Compound, Space group, System, Method, Remark, Result
hexagonal HfB2, P6/mmm, "vacancy-assisted W migration, at a Hf lattice site with a paired Hf vacancy, rich limits bounded by the pure elements or by spontaneously forming vacancies, no competing compounds included", r2SCAN meta-GGA, this method missed its lab check; may not be converged with the cell's size; a lower path may be missing; diffusion in real samples may be far faster, "activation energy of diffusion with equilibrium vacancies, Hf-rich 10.99 eV; activation energy of diffusion with equilibrium vacancies, B-rich 7.78 eV"
α-quartz SiO2, P3_221, "O monovacancy neighboring Si-site C (VO–CSi), spin magnetic moments of 0 and 1 μB in charge states -2 and -3, respectively, metastable in charge state -2", DD-r2SCAN, "it has rearranged away from the named sites; an unsure charge correction; one vibration describes it poorly; such barriers missed their lab check, and real ones can be far lower", classical barrier for electron capture at charge state -2 (configuration-coordinate diagram) 1.10 eV
zinc-blende BP, F-43m, "interstitial Co, charge +1, 2 unpaired electrons, no free-carrier scattering, 1e20 defects/cm³", r2SCAN + T-matrix and Boltzmann transport, this method missed its lab check on dopants that give free carriers; leaves out scattering by the defect's spin or reorientation, LTC at 300 K with a 20 nm boundary MFP 27.5 W/(m K); LTC at 300 K with a 100 nm boundary MFP 61.0 W/(m K); LTC at 300 K with a 1000 nm boundary MFP 103 W/(m K)
isolated slab with 6 metal-atom layers built from bulk P21/c Hf0.5Zr0.5O2 in the (001) orientation, -, "Hf and Zr in alternate planes, 2×1 cell, bare, doped with 1 Y for Hf and 1 interstitial H per 53 Å² cell, dopants in the outermost cation layer at the face with the lower vacuum level before doping", one-shot HSE06 on r2SCAN+rVV10 orbitals and geometries, not checked against measurements, "E_sol (bixbyite Y2O3 and H2O consumed, monoclinic HfO2 released) -1.560 eV per Y"
the reaction HCl* → Cl* + H* on Mo(321) precovered with 7.2 Cl per nm², -, 1.11 nm² cell, RPBE//rev-vdW-DF2, "the saddle has no imaginary mode on a rigid slab; the saddle is mainly another motion than the bond's breaking; the reactant is unbound in this method, so this means little", "intrinsic activation energy of the surface step, from the adsorbed reactant 0.14 eV"
Ga-doped polar orthorhombic ZrO2 (Pca2₁) with Ga on 12.5% of cation sites and charge-compensating vacancies on 3.12% of O sites, -, "εxx = εyy = 0% referred to the polar phase's (001) plane, this phase's own lowest-energy orientation, one SQS realization, Zr28Ga4O62", HSE06 on r2SCAN+rVV10 geometries, not checked against measurements; the polar phase is strongly distorted; the best-oriented polar phase is strongly distorted, "highest occupied level relative to that of the polar Pca2_1 film, aligned at the anions 0.00 eV; ΔE_CBM vs polar Pca21 film (anion alignment) 0.00 eV"
4H-SiC, -, "Si-site vanadium neighboring a Si-on-C antisite, 4H polytype, charge +2, spin 1/2, on the hexagonal site of C and the hexagonal site of Si, about Cs symmetry, nucleus: Si with 3 C at 1.77 to 1.92 Å and 1 V at 2.17 Å, 2.17 Å from the atom with the most spin, mean of 3 alike", r2SCAN on HSE06 geometries, -, spin density integrated over the atom's Voronoi cell -0.001 electrons
SiH3CH3 adsorbed on Si-terminated tetragonal MoSi2(112) precovered with 3.6 (Cp) per nm², -, 1.65 nm² cell, optB88-vdW//rev-vdW-DF2, the same calculation in rev-vdW-DF2 missed its lab check on clean surfaces; the search may have missed a lower arrangement of the layer, Ead (negative = bound) -0.41 eV
single Ti atom adsorbed on a free-standing 2H-WSe2 monolayer at +4% biaxial strain, -, -, rev-vdW-DF2, depends on the cell's size; the same atoms are lower as another defect; not checked against measurements, formation enthalpy of the neutral defect relative to hcp Ti 3.29 eV
amorphous In-Ga-Zn oxide (In:Ga:Zn = 1:3:2), -, "Ga atom (bonded to 4 O; 3.80 Å from the defect) at an O vacancy with one H 3.9 Å away (charge -1; as H on metal; the missing O was bonded to 1 Ga and 3 Zn; the metals nearest to the vacant site are Ga at 1.6 Å, Zn at 1.6 Å, Ga at 2.0 Å, Ga at 3.2 Å and Ga at 3.3 Å)", r2SCAN meta-GGA, "such values missed their lab check; a learned potential made the glass; it may ionize in a larger cell; metals trap two of the electrons, and in HSE06 such forms are almost never as stable as charge +1; the sign means little, as η is near 1", nuclear quadrupole coupling constant C_Q of ⁷¹Ga -17.0 MHz; asymmetry ηQ of the quadrupole coupling tensor 0.98
gas-phase ligand exchange SnCl2 + Al(N(CH3)2)3 → Sn(N(CH3)2)Cl + Al(N(CH3)2)2Cl, -, -, collision theory for hard spheres 5 Å across, "not checked against measurements; no saddle was found, and the real rate may be far lower; the pair may be trapped as a complex", decadic logarithm of an upper limit on the reaction rate constant in cm³ per molecule per second at 100 °C in the high-pressure limit -9.6; decadic logarithm of an upper limit on the reaction rate constant in cm³ per molecule per second at 200 °C in the high-pressure limit -9.6; decadic logarithm of an upper limit on the reaction rate constant in cm³ per molecule per second at 300 °C in the high-pressure limit -9.5; decadic logarithm of an upper limit on the reaction rate constant in cm³ per molecule per second at 400 °C in the high-pressure limit -9.5
zinc blende CdTe, F-43m, "Te monovacancy neighboring Te-site As (VTe–AsTe), lowest formation energy configuration for each q", HSE06 hybrid DFT, not checked against measurements, "variation in defect formation energy with Fermi level at the top of the valence band, charge state +1, isotropic volume change of -1.5% 62 meV; variation in defect formation energy with Fermi level at the top of the valence band, charge state +1, isotropic volume change of +1.5% -67 meV; ΔEf at -2% biaxial strain in the (001) plane, lowest-energy defect orientation, q = +1, EF = E_VBM 95 meV; ΔEf at +2% biaxial strain in the (001) plane, lowest-energy defect orientation, q = +1, EF = E_VBM 10 meV; ΔE_form (-1% strain, uniaxial stress ∥ [110], q = +1, EF at VBM, most stable orientation) 51 meV; ΔE_form (+1% strain, uniaxial stress ∥ [110], q = +1, EF at VBM, most stable orientation) 4 meV"
product complex of the gas-phase ligand exchange Ru(acac)2(CO)2 + BH3 → RuH(acac)(CO)2 + BH2OC(CH3)(CHC(CH3)(O)), -, singlet; acac: acetylacetonate, ωB97X-V, -, interatomic distance R(Ru-O) for the bond cleaved during the reaction 3.53 Å; bond order (Mayer) of the Ru–O bond broken on going from reactants to products 0.00; interatomic distance R(B-H) for the bond cleaved during the reaction 4.65 Å; bond order (Mayer) of the B–H bond broken on going from reactants to products 0.02; r(Ru–H) for the bond made in the reaction 1.57 Å; Mayer bond order of the new Ru–H bond made by the reaction 0.92
the transition state of the gas-phase reaction Mo(N(CH3)2)4 + Si(NH2)4 → Mo(NHSi(NH2)3)(N(CH3)2)3 + HN(CH3)2, -, singlet path; second reactant: a molecular model of an amino group; surface modeled: silicon nitride, ωB97X-D3(BJ), "another of the model's groups binds in the highest saddle, which may lie too low", interatomic distance R(Mo-N) of the cleaving bond 2.24 Å; Mayer bond order (MBO) of the Mo–N bond being broken 0.51; interatomic distance R(H-N) of the cleaving bond 1.21 Å; Mayer bond order (MBO) of the H–N bond being broken 0.53; distance between the Mo and N atoms of the bond being made 2.33 Å; Mayer bond order of the developing molybdenum–nitrogen bond 0.40
V_O in amorphous In-Zn-O (In:Zn = 1:2 at. ratio), -, S5 (156-atom structural model), DD-PBE0 + transition-state theory with r2SCAN prefactors, a learned potential made the glass; not checked against measurements; corrected for the glass's own relaxation, "log10 D (cm²/s) at 200 °C, EF at the CBM, with trapping in charge state 0 -15.7; log10 D (cm²/s) at 400 °C, EF at the CBM, with trapping in charge state 0 -11.0"
β-Ga2O3, C2/m, "Ga-site Mg neighboring Ga-site Al (MgGa–AlGa), charge +1, spin 1, on the Ga site with 6 O at a mean 2.00 Å and the Ga site with 6 O at a mean 2.00 Å, about C1 symmetry, nucleus: Ga with 6 O at 1.93 to 2.11 Å, 2.11 Å from the atom with the most spin", HSE06 hybrid DFT, the isotropic part lacks core polarization, ⁶⁹Ga principal hyperfine coupling constant (smallest in magnitude) -19.0 MHz; ⁶⁹Ga A-tensor eigenvalue of intermediate magnitude -19.4 MHz; largest-magnitude principal value of the ⁶⁹Ga hyperfine tensor -19.7 MHz
wurtzite AlN, P6_3mc, "N-site C neighboring N-site C (CN–CN), charge +3, spin 1/2, about Cs symmetry, nucleus: Al with 3 N at 1.85 to 1.86 Å and 2 C at 2.05 to 2.30 Å, 2.05 Å from the atom with the most spin", PBEsol on HSE06 geometries, the isotropic part lacks core polarization, isotropic component of the aluminum-27 hyperfine interaction 99.2 MHz; ²⁷Al dipolar hyperfine coupling b (A∥ = a_iso + 2b) 8.61 MHz
non-crystalline ZrO2, -, "reaction Zr-O + H2S → Zr-SH + H-O of one molecule with one Zr-O bond, a single bond of length 2.23 Å selected for low TS energy, target Zr bound to 6 O, departing O bound to 4 Zr at 96°, 100° and 121° from the bond", r2SCAN+rVV10, a learned potential made the glass; the attacked bond doesn't fully break, computed electronic gap of the cell at k = 0 in the transition state (TS) 3.66 eV; computed Eg(Γ) of the product cell 3.66 eV
amorphous In-Ga-Zn-O (In:Ga:Zn = 4:2:3), -, "In atom (neighbours O at 2.11, 2.12, 2.13, 2.18, 2.19 and 2.36 Å; nearest metal Zn at 3.12 Å; 7.28 Å from the defect) at an O vacancy holding one H (charge 0; as H on metal; the missing O was bonded to 1 In, 1 Ga and 1 Zn; nearest metals Ga at 2.1 Å, Zn at 2.2 Å, In at 2.5 Å, Zn at 3.0 Å and Zn at 3.5 Å)", HSE06 on r2SCAN geometries, a learned potential made the glass; it may ionize in a larger cell; this form is never the stable one in HSE06, s contribution to the local spin moment in the PAW sphere 0.002 electrons; p component of the local spin magnetization in the PAW sphere 0.001 electrons; d-orbital spin population in the atom's PAW sphere 0.000 electrons
InSb (F-43m) with S on 3.12% of the Sb sites (4.5×10²⁰ cm⁻³), -, "periodic array of neutral dopants, at the undoped r2SCAN+rVV10 lattice, no spin-orbit coupling", r2SCAN meta-GGA, not checked against measurements, free-electron density normalized to the dopant density (n/N_dop) 1
acetylacetone (enol) adsorbed on bare Nb(110), -, "coverage 0.81 per nm², reacted: split into C5H7O2 (on Nb) and H (on Nb), 1 O-H bond opened", rev-vdW-DF2, the same calculation in r2SCAN+rVV10 missed its lab check; other products may be lower, reactive adsorption energy from the gas (negative if exothermic) -4.79 eV
gas-phase dissociative electron attachment e⁻ + TeMe(NHtBu) → TeMe + NHtBu⁻, -, -, PBE0-D3(BJ)//ωB97X-D3(BJ), not checked against measurements, thermodynamic threshold (T = 0 K) 1.36 eV
amorphous In-Ga-Zn-O (In:Ga:Zn = 10:1:1), -, "O atom (neighbours In at 2.05 Å (which has 5 O), In at 2.09 Å (5 O), In at 2.18 Å (5 O); 2.56 Å from the defect) at an O vacancy holding one H (charge +1; as H on metal; the missing O was bonded to 3 In and 1 Ga; nearest metals Ga at 1.8 Å, In at 2.2 Å, In at 2.5 Å, In at 2.8 Å and In at 3.6 Å)", HSE06 ΔSCF on r2SCAN geometries, "not checked against measurements; a learned potential made the glass; the structure isn't a minimum in HSE06; without the cell's charged background, about 0.2 eV higher per unit of positive charge", O 1s core-level shift (CLS) from the mean O binding energy in the pristine film 0.06 eV
non-crystalline Ta2O5, -, "one He atom, at one cell's bottleneck, in a ring of 6 Ta and 6 O atoms, centred 1.73 Å from the nearest atom of the undisturbed glass, closest contact He to O 2.09 Å", r2SCAN on r2SCAN+rVV10 geometries, not checked against measurements; a learned potential made the glass, "activation energy for permeation, from the gas phase to the top of the easiest path through the glass 0.87 eV; bottleneck energy of the easiest diffusion path through the glass, relative to the most stable site 0.82 eV"
amorphous In-Ga-Zn-O (In:Ga:Zn = 1:1:2), -, "Zn atom (bonded to 4 O at 1.94 to 2.03 Å), quenched, defect-free, sample ID 7", r2SCAN with semicore states, such values missed their lab check; a learned potential made the glass, electric quadrupole interaction constant C_Q(⁶⁷Zn) 11.5 MHz
Ga_As defect near the Al2O3/In0.5Ga0.5As(001) interface with cation termination, -, "0.7 Å into the In0.5Ga0.5As from interface 2, the lower cation-terminated (001) face of In0.5Ga0.5As against Al2O3, at a site bonded to 2 Ga + 2 In, Fermi level at the VBM of In0.5Ga0.5As, against α-Ga and grey As", HSE06 hybrid DFT, one site in one model; its depth differs with its charge; a hybrid's energy for a metal is a doubtful reference; not checked against measurements, E^f (q = -1) 2.41 eV; E^f (q = -2) 3.15 eV
"SiH3CH3* dissociation to SiH2CH3* + H* on the Si-terminated (011) surface of MnP-type RhSi, axes ordered b < a < c, with a precoverage of 12.6 Si per nm²", -, slab cell with a surface area of 1.58 nm², optB88-vdW//rev-vdW-DF2, the same calculation in rev-vdW-DF2 missed its lab check on clean surfaces' barriers; the search may have missed a lower arrangement of the layer; it binds differently on the clean surface, "ETS(covered) − ETS(clean), both relative to the gas phase 0.68 eV"
amorphous In-Ga-Zn-O (In:Ga:Zn = 2:3:1), -, "O atom (bonded to 1 In and 2 Ga; 3.01 Å from the defect) at an O vacancy (charge +2; the missing O was bonded to 1 In, 2 Ga and 1 Zn; nearest metals Zn at 2.2 Å, Ga at 2.3 Å, Ga at 2.3 Å, In at 2.5 Å and Ga at 3.3 Å)", r2SCAN meta-GGA, such values missed their lab check; a learned potential made the glass; includes a lasting rearrangement of the glass, NQCC C_Q for ¹⁷O 5.84 MHz; asymmetry ηQ of the quadrupole coupling tensor 0.50
Rh(CH2CHCH2)3 adsorbed on Rh(211) precovered with 11.2 H per nm², -, 1.78 nm² cell, r2SCAN+rVV10//rev-vdW-DF2, the same calculation in rev-vdW-DF2 missed its lab check on clean surfaces; the slab's lower magnetic state isn't used, Ead (negative = bound) -3.24 eV
bare β-Si3N4(0001), -, "C atom (bonded to H, 2 C and Ru; one of 6 alike) of intact adsorbed Ru(EtCp)2, coverage 0.67 per nm²", PBEsol ΔSCF on r2SCAN+rVV10 geometries, "its lab check passed, but had no case like this; the surface is metastable, as it has a lower form; partly dissociated, with a bond stretched by over 18%", "C 1s core-level binding energy (CLBE, from the surface's pre-adsorption vacuum level, aligned to one measured peak) 290.33 eV"
HF-induced Hf–O bond scission in Hf(OSiH3)2(OH)-OSiH3 (a cluster representing hafnium silicate) in water, -, "extra explicit waters: 3, etchant: 1 M, path: new group binds to the metal first", LC-ωPBE-D3(BJ)/SMD//B3LYP-D4, "this method missed its lab check; the change with temperature is unreliable; the metal has fewer neighbors than in many solids, so may react far more easily than its film; the metal may hold too few waters; ωB97M-V's barriers on metals are below measured ones; forms with a further bridge, which can be much lower, were left out", log10(k_Eyring/s⁻¹) per bond at 80 °C with 1 mol/L etchant 3.5
amorphous indium gallium oxide with an atomic In:Ga ratio of 1:5, -, "O atom (bonded to 3 Ga at 1.85 to 1.90 Å), quenched, defect-free, sample ID 8", r2SCAN with semicore states, such values missed their lab check; a learned potential made the glass, NQCC C_Q for ¹⁷O 5.35 MHz